We ran DFT-PBEsol on Ga1 Ir1 Ru1 V1(110) (space group F-43m, no. 216) (8.5 Å film) and found that its net magnetic moment μ is 0.00 μB/atom.

When Bi3 Sb2 Se1 (space group C2/m, no. 12) is calculated with DFT-r2SCAN, the elastic Debye temperature θ_D is 147.8 K.

When Au2 Ca1 Sr2 (space group P4/mbm, no. 127) is calculated with DFT-HSE06, the mean density of states in a window of roughly ±0.4 eV centred on E_F is 0.507 states/eV per atom.

When a neutral tin vacancy defect (site 1 of 2) in Se10 Sn2 Ta1 Ti2 (space group P3m1, no. 156) (45-atom cell, from the pure elements) is calculated with r2SCAN+D3(BJ), the energy of formation is 4.38 eV.

When Cu2SiSSe2 (space group Cmc21) is calculated with PET-OMAD-S (machine-learned potential), the cell volume per atom is 19.0 Å3/atom.

We ran DFT-r2SCAN on the (11-20) surface of Mg3La2Zn3 (space group R3m) (7.5 Å film) and found that its surface energy σ is 0.96 J m-2.

We ran DFT-r2SCAN on Sn substituting for In in La2InBi5 (space group Cmmm) (1 in 4) and found that its length of lattice vector a is 9.731 Å, its b lattice parameter is 9.926 Å, its c lattice constant is 5.108 Å, its avg. dopant–NN distance (12 neighbors) is 3.518 Å and its atomic volume change ΔΩ/Ω_0 is 0.018 %.

When B2 Fe2 N3 Y3(100) (space group I4/mmm, no. 139) (3.4 Å film) is calculated with DFT-HSE06 (remark: doubtful), the workfunction is 2.83 eV.